Simulation summary

LiAlO2 in P41212, (001) surface, 7.9 Å film
functional: DFT (PBE)
electron affinity χ: 2.51 eV

bismuth(III) telluride in R3̄m, 2D sheet, 1 layer
functional: r2SCAN+D4
electron affinity χ: 4.21 eV
experiment: Bi2Te3 (R-3m): electron affinity = 5.2 eV

(112̄0) Zn₅S₂Te₃ surface in R3m, 8.2 Å film
functional: DFT (PBEsol)
electron affinity χ: 3.60 eV

2H-tungsten telluride in P6₃/mmc, 2D sheet, 1 layer
functional: rev-vdW-DF2
electron affinity χ: 3.79 eV